{"formula": "InGaZnO₄ (space group R3m) doped with 3.1×10²¹ cm⁻³ W on 25% of the Zn sites", "case": "gallium and zinc occupying different crystal layers, neutral dopant superlattice, r2SCAN cell parameters of the undoped host, site symmetry m (Cs), SOC excluded", "xc": "r2SCAN", "remark": "not checked against measurements; another form is close in energy, and other methods may prefer it; its carriers are neither clearly free nor bound; the valence band edge is ill-defined", "shift on doping of the fourth-lowest level into which the valence band edge splits (majority spin) [eV]": -0.470, "spectral weight of the fourth-lowest level into which the valence band edge splits (majority spin) [%]": 28}
{"formula": "Te-doped 4H-SiC (P6₃mc, 1.3×10²¹ cm⁻³, 2.78% of C sites substituted)", "case": "periodic array of neutral dopants, site beside 4 Si (hexagonal), at the undoped r2SCAN lattice, site symmetry m, no spin-orbit coupling", "xc": "HSE06 on r2SCAN geometries", "remark": "not checked against measurements; another form is close in energy, and other methods may prefer it; the valence band edge is ill-defined", "shift on doping of the fourth-lowest level into which the valence band edge splits [eV]": 0.532, "spectral weight of the fourth-lowest level into which the valence band edge splits [%]": 20}